{"formula": "PdPb2", "sg": "I4/mcm", "xc": "r2SCAN", "enthalpy of formation [eV per atom]": -0.2}